Computed values

Formula & Space group & System & Theory & Remark & Result \\
\hline
Sc5NiAg4 & #123 & (110) facet, film thickness 4.6 Å & DFT-LDA & - & density of states within about 0.2 eV of the Fermi energy 1.061 states/eV per atom \\
MoPd2 & #166 & (10-11) facet, film thickness 11.9 Å & r2SCAN meta-GGA & - & density of states within about 0.2 eV of the Fermi energy 1.079 states/eV per atom \\
CaLaS2 & #123 & (110) facet, film thickness 14.3 Å & r²SCAN+SOC & - & density of states within about 0.2 eV of the Fermi energy 0.352 states/eV per atom \\
BaAu5 & #191 & (10-10) facet, film thickness 8.0 Å & rev-vdW-DF2 & - & density of states within about 0.2 eV of the Fermi energy 0.651 states/eV per atom \\
Ca3Zn2Ga & P4/mmm & (110) surface, 10.2 Å film & N12 & doubtful & density of states within about 0.2 eV of the Fermi energy 0.622 states/eV per atom \\
Ba4SnP & #123 & (101) facet, film thickness 13.7 Å & r2SCAN meta-GGA & - & density of states within about 0.2 eV of the Fermi energy 0.578 states/eV per atom \\
TaPt2 & - & film, in (001) orientation,, thickness ≈ 8 Å, indexed as {11-20} in the underlying hexagonal cell & r2SCAN meta-GGA & - & density of states within about 0.2 eV of the Fermi energy 0.467 states/eV per atom \\
CrMoCN & #164 & - & SG4 & - & density of states within about 0.2 eV of the Fermi energy 0.400 states/eV per atom \\
Nb6FeAs2 & P-62m & (10-10) surface, 6.1 Å film & r²SCAN+rVV10 & - & density of states within about 0.2 eV of the Fermi energy 0.838 states/eV per atom \\
TiIr2In & #123 & (110) facet, film thickness 10.5 Å & r²SCAN+rVV10 & - & density of states within about 0.2 eV of the Fermi energy 0.550 states/eV per atom \\
TiNbSb & #107 & (100) facet, film thickness 8.8 Å & DFT-LDA & - & density of states within about 0.2 eV of the Fermi energy 0.977 states/eV per atom \\
Rh2Si & Pnma & (100) surface, 8.0 Å film & r²SCAN+rVV10 & - & density of states within about 0.2 eV of the Fermi energy 0.662 states/eV per atom \\
CoTi2Se4 & #12 & (110) facet, film thickness 10.0 Å & DFT (PBEsol) & - & density of states within about 0.2 eV of the Fermi energy 0.582 states/eV per atom; degree of spin polarisation around EF -21.55 %; highest spin moment of any atom 0.812 Bohr magnetons \\
Sr2InSn & P21/m & (100) surface, 18.7 Å film & rev-vdW-DF2 & - & density of states within about 0.2 eV of the Fermi energy 0.604 states/eV per atom \\
Nb3B2 & #127 & (101) facet, film thickness 7.2 Å & HSE06 hybrid DFT & - & density of states within about 0.2 eV of the Fermi energy 0.372 states/eV per atom \\
FePt3 & P63/mmc & (0001) surface, 8.9 Å film & TASK & doubtful & density of states within about 0.2 eV of the Fermi energy 0.762 states/eV per atom; degree of spin polarisation around EF -18.26 % \\
TiV3 & #129 & (100) facet, film thickness 4.5 Å & DFT-LDA & - & density of states within about 0.2 eV of the Fermi energy 1.345 states/eV per atom \\
V2WSi6 & C222 & - & HSE06 hybrid DFT & - & density of states within about 0.2 eV of the Fermi energy 0.262 states/eV per atom \\
MgNbCo2 & Fm-3m & (110) surface, 4.2 Å film & r²SCAN+rVV10 & - & density of states within about 0.2 eV of the Fermi energy 0.922 states/eV per atom; degree of spin polarisation around EF -39.77 %; highest spin moment of any atom 1.130 Bohr magnetons \\
Ti3B3N & #63 & (001) facet, film thickness 6.0 Å & HSE06 hybrid DFT & - & density of states within about 0.2 eV of the Fermi energy 0.308 states/eV per atom \\
Ti4TaRu & C2/m & (110) surface, 11.6 Å film & DFT (PBEsol) & - & density of states within about 0.2 eV of the Fermi energy 1.294 states/eV per atom \\
LaCoAl & #12 & (010) facet, film thickness 8.9 Å & DFT (PBEsol) & - & density of states within about 0.2 eV of the Fermi energy 0.909 states/eV per atom \\
SrFeN2 & - & (110) film, about 9 Å thick (on the ordered crystal's own axes), with As for the outermost N & HSE06 hybrid DFT & - & density of states within about 0.2 eV of the Fermi energy 0.356 states/eV per atom \\
NaCl-type GaTe & - & (001) facet, film thickness 17.4 Å & r2SCAN meta-GGA & - & density of states within about 0.2 eV of the Fermi energy 0.356 states/eV per atom \\
CuTeSe & #198 & (001) facet, film thickness 12.6 Å & BLYP & - & density of states within about 0.2 eV of the Fermi energy 0.652 states/eV per atom \\
Fe5Si & #123 & - & r2SCAN meta-GGA & - & density of states within about 0.2 eV of the Fermi energy 0.482 states/eV per atom; degree of spin polarisation around EF -28.99 %; highest spin moment of any atom 2.806 Bohr magnetons \\
HfAu4Ga & #65 & (100) facet, film thickness 7.3 Å & r²SCAN+SOC & - & density of states within about 0.2 eV of the Fermi energy 0.440 states/eV per atom \\
ordered Ba2.5Ca0.5Mg2 & #123 & (101) facet, film thickness 12.7 Å & AM05 & doubtful & density of states within about 0.2 eV of the Fermi energy 0.975 states/eV per atom \\
Ti2VMo2 & R-3m & (0001) surface, 13.5 Å film & DFT (PBEsol) & - & density of states within about 0.2 eV of the Fermi energy 1.232 states/eV per atom \\
YSc2Pd4Zn & #166 & (11-20) facet, film thickness 6.8 Å & DFT (PBEsol) & - & density of states within about 0.2 eV of the Fermi energy 0.660 states/eV per atom \\
MoCo2 & - & film, in (001) orientation,, ~8 Å slab cut parallel to the {0001} planes of the hexagonal parent structure & HISS & - & density of states within about 0.2 eV of the Fermi energy 0.424 states/eV per atom; degree of spin polarisation around EF -4.22 %; highest spin moment of any atom 1.913 Bohr magnetons \\
MgTi2Mo & - & (110) film, about 9 Å thick (on the ordered crystal's own axes), with Ca for the outermost Mg & DFT (PBEsol) & - & density of states within about 0.2 eV of the Fermi energy 1.269 states/eV per atom \\